First-principles data

We ran r2SCAN+rVV10 on zirconium nitride bromide (ZrNBr) (No. 166) and found that its mean Bader atomic volume of zirconium is 11.4 Å³, its mean Bader atomic volume of nitrogen is 13.5 Å³ and its mean Bader atomic volume of bromine is 31.3 Å³.

When BaSr2LaIn4 (R-3m) is calculated with r²SCAN, the 5p orbital population per Ba atom (occupied states) is 5.9, the normalized first moment of the occupied Ba 5p projected density of states about EF is -13.95 eV, the 5d orbital population per La atom (occupied states) is 2.2, the normalized first moment of the occupied La 5d projected density of states about EF is -1.90 eV, the 4f orbital population per La atom (occupied states) is 0.1 and the normalized first moment of the occupied La 4f projected density of states about EF is -0.78 eV.

We ran r²SCAN on La7GeN5 (No. 63) and found that its magnetic polarization J is 0.024 T and its spin polarisation P(EF) is 12 %.

When BiAlTaO6 (P312) is calculated with r²SCAN, the imaginary dielectric function ε2 (interband only) at 3 eV is 2.6 and the imaginary dielectric function ε2 (interband only) at 5 eV is 1.5.

We ran r²SCAN on Ca2LaAg4 (No. 71) and found that its imaginary dielectric function ε2 (interband only) at 0.5 eV is 76, its imaginary dielectric function ε2 (interband only) at 0.75 eV is 53, its imaginary dielectric function ε2 (interband only) at 1 eV is 38, its imaginary dielectric function ε2 (interband only) at 1.25 eV is 22, its imaginary dielectric function ε2 (interband only) at 1.5 eV is 13 and its imaginary dielectric function ε2 (interband only) at 2 eV is 8.2.

When TiGaAl4 (No. 36) is calculated with r²SCAN, the plasma energy is 3.85 eV, the rms band velocity at the Fermi level is 4.35 ×10⁵ m/s, the ρ0 × λ is 15.3 ×10⁻¹⁶ Ω m², the lowest Drude plasma frequency is 3.33 eV, the maximum Drude plasma frequency is 4.28 eV and the ρ0λ along the best axis is 12.7 ×10⁻¹⁶ Ω m².

When PbZn2F6 (P-31m) is calculated with r²SCAN, the 2p orbital population per F atom (occupied states) is 5.7 and the fluorine 2p band centre (filled states only, valence band top at zero) is -3.18 eV.

When Sr2InSn2 (No. 12) is calculated with r²SCAN, the single-crystal elastic constant C46 is -8.7 GPa.